compound  symmetry  system  theory  remark  formation energy [eV]
PdNi2Si2  P4/mbm  neutral Si vacancy, 30-atom cell, from the pure elements  DFT-PBEsol  -  1.6
Zr3Au2Al  I41/amd  neutral Zr-on-Al antisite defect, 48-atom supercell, referenced to the pure elements  DFT-PBEsol  -  1.5
TiNbMo2  Fm-3m  neutral Mo-on-Nb antisite defect, 32-atom supercell, referenced to the pure elements  DFT-PBEsol  -  -0.1
Mg2VRh5B2  P4/mbm  neutral Rh-on-vanadium antisite defect, 40-atom supercell, referenced to the pure elements  DFT-r2SCAN  -  1.3
ZrSb  Cmcm  neutral H interstitial, 36-atom host supercell, Sb-rich regime  r²SCAN+D3(BJ)-ATM  doubtful: it includes the strain energy of another functional's geometry  -1.1
Ti4Fe3Pd  P4/mmm  neutral Ti-on-Fe antisite defect (site 2 of 3), 32-atom supercell, referenced to the pure elements  DFT-r2SCAN  doubtful  0.7
Pd5Au  C2/m  neutral C interstitial, 36-atom host supercell, Au-rich regime  DFT-HSE06  doubtful: it includes the strain energy of another functional's geometry  0.1
BaSnZnSb2  Cc  neutral missing Ba atom, 30-atom supercell, referenced to the pure elements  optB88-vdW  doubtful: it includes the strain energy of another functional's geometry  3.0
LaNi4Cu  P-6m2  neutral missing La atom, 36-atom supercell, referenced to the pure elements  DFT-PBEsol  -  4.6
Mg2BiO4  I41/amd  neutral Bi-on-Mg antisite defect, 28-atom supercell, referenced to the pure elements  optPBE-vdW  doubtful: it includes the strain energy of another functional's geometry  5.0
HfMoSb4  Cm  neutral Sb vacancy (next to 1 Hf, 2 Mo and 3 Sb), 48-atom cell, from the pure elements  PET-OMat-S (machine-learned potential)  -  1.6
Mg2Rh2Al  P4/mbm  neutral Rh-on-Al antisite defect, 40-atom supercell, referenced to the pure elements  DFT-PBEsol  -  2.4
V15Al  Pm-3m  neutral V vacancy (site 1 of 4), 32-atom cell, Al-rich  r²SCAN+rVV10  -  2.5
LiScNiSi  F-43m  neutral Li-on-Sc antisite defect, 32-atom supercell, referenced to the pure elements  vdW-DF2  doubtful  0.9
ordered Sn0.25Ge0.25Si0.5O2  P-4  neutral missing Sn atom, 48-atom supercell, referenced to the pure elements  DFT-HSE06  doubtful: it includes the strain energy of another functional's geometry  9.3
LaAuSi  P63mc  neutral Au-on-Si antisite defect, 24-atom supercell, referenced to the pure elements  optB88-vdW  doubtful: it includes the strain energy of another functional's geometry  0.7
TiPt4Se10  P-3m1  neutral Se-on-Pt antisite (site 2 of 2), 45-atom cell, from the pure elements  PET-OMat-S (machine-learned potential)  doubtful: it includes the strain energy of another functional's geometry  1.9
Fe13Co3  P4/mmm  neutral missing Fe atom (site 1 of 4), 32-atom host supercell, Fe-rich regime  BEEF-vdW  doubtful: it includes the strain energy of another functional's geometry  2.0
Ag5Al  Pmmn  neutral missing Ag atom (site 1 of 3), 24-atom host supercell, Al-rich regime  PET-OMAD-S (machine-learned potential)  -  0.8
Ta3WMo2N4  P4mm  neutral W-on-Mo antisite defect (14-fold site), 40-atom supercell, referenced to the pure elements  DFT-r2SCAN  doubtful  0.4
MgAu5Al  P4/mmm  neutral Mg vacancy, 28-atom cell, from the pure elements  PET-OMat-S (machine-learned potential)  -  1.9
Ca2YAgSe4  P2/m  neutral missing Ca atom (site 2 of 2), 32-atom supercell, referenced to the pure elements  DFT-r2SCAN  doubtful  5.6
CsGaH4  Pnma  neutral missing Ga atom, 48-atom supercell, referenced to the pure elements  DFT-PBEsol  -  1.5
Zr5Ga2Sb  Fmmm  neutral Ga self-interstitial, 32-atom supercell, referenced to the pure elements  r²SCAN-L  doubtful: it includes the strain energy of another functional's geometry  1.3
Ba2Pd6BSb  C2/m  neutral missing Pd atom, 30-atom supercell, referenced to the pure elements  PET-OMat-S (machine-learned potential)  -  0.9
LiNiF3  R-3  neutral Ni-on-Li antisite defect, 40-atom supercell, referenced to the pure elements  DFT-r2SCAN  -  5.2
PdPtSb2  P-3m1  neutral Pd-on-Sb antisite defect, 36-atom supercell, referenced to the pure elements  DFT-r2SCAN  doubtful  0.8
ordered In0.25Al0.75N  P21  neutral In-on-Al antisite defect (site 1 of 3), 32-atom supercell, referenced to the pure elements  DFT-HSE06  -  3.4
YHf5N6  C2/m  neutral missing Hf atom (site 1 of 3), 36-atom supercell, referenced to the pure elements  PET-OMAD-S (machine-learned potential)  -  2.8
La6P3As2Bi  P-1  neutral As self-interstitial, 36-atom supercell, referenced to the pure elements  DFT (LDA)  doubtful: it includes the strain energy of another functional's geometry  1.0
SrAs  Immm  neutral missing As atom, 32-atom host supercell, Sr-rich regime  DFT-HSE06  doubtful: it includes the strain energy of another functional's geometry  -0.2
SrInBi2  P4/mmm  neutral missing In atom, 32-atom supercell, referenced to the pure elements  MS-PBEl  doubtful: it includes the strain energy of another functional's geometry  0.4